Calculated properties

formula & symmetry & system & functional & remark & magnetic moment per atom [μB per atom] \\
\hline
tetragonal Co4Fe3Ga & P4/mmm & - & DFT-PBEsol & - & 1.76 \\
rhombohedral Mn2Se3 & R-3c & - & BEEF-vdW & - & 0.00 \\
MnCo2Pd9 & P4/mmm & on the lattice of MnCo2Ni9 & DFT (r2SCAN) & - & 0.85 \\
monoclinic Co3Cu2Ru2 & C2/m & - & DFT (r2SCAN) & - & 1.06 \\
tetragonal Li2MnSe4Si & I-42m & +2.25% biaxial strain in (001), no Poisson relaxation & DFT (r2SCAN) & - & 0.62 \\
tetragonal Al2MnTa & P4/mmm & - & DFT (r2SCAN) & doubtful: it relaxed to a cell whose proportions differ from the given one's by over 8% & 0.77 \\
tetragonal Fe2Si2U & I4/mmm & - & TM & - & 0.23 \\
cubic CoMn2Si & F-43m & - & DFT (LDA) & - & 0.74 \\
orthorhombic BrO2U & Cmcm & +2.4% [100] uniaxial strain, lateral dimensions fixed & B3PW91 & - & 0.25 \\
monoclinic Fe3Ni3Pt4Ru2 & P2/m & - & EV93 & not the ground state & 1.11 \\
rhombohedral Br6OsTl & R-3m & - & optB88-vdW & - & 0.00 \\
cubic Fe5Hf & F-43m & - & DFT-PBEsol & - & 1.67 \\